Calculated properties

[DFT (r2SCAN)] tetragonal Al4 Au3 Ca2 Si1 (space group P-4m2, No. 115): interband imaginary permittivity ε″ at 0.5 eV = 74, interband imaginary permittivity ε″ at 0.75 eV = 50, interband imaginary permittivity ε″ at 1 eV = 33, interband imaginary permittivity ε″ at 1.25 eV = 24, interband imaginary permittivity ε″ at 1.5 eV = 15, interband imaginary permittivity ε″ at 2 eV = 15
[DFT (r2SCAN)] cubic C1 V3 Zn2 (space group P4132, No. 213): interband imaginary permittivity ε″ at 0.5 eV = 44, interband imaginary permittivity ε″ at 0.75 eV = 35, interband imaginary permittivity ε″ at 1 eV = 37, interband imaginary permittivity ε″ at 1.25 eV = 34, interband imaginary permittivity ε″ at 1.5 eV = 33, interband imaginary permittivity ε″ at 2 eV = 21